DFT results

When BaSrTiSnO6 in Pmmm (at 2.5 GPa) is calculated with DFT (PBE), the m_h* (harmonic average over directions) is 1.190 m_0. When Ti₃Co₃GeSi₂ in #189 (ε_biax = +1.6% in the (0001) plane) is calculated with DFT (PBE), the a is 6.147 Å, the length of lattice vector c is 3.716 Å, the ρ is 6.134 g cm⁻³, the mean distance to the closest neighbouring atom is 2.438 Å, the shortest Ge–neighbor distance in the first coordination shell is 2.412 Å and the longest Ge–neighbour distance in the first coordination sphere is 2.683 Å.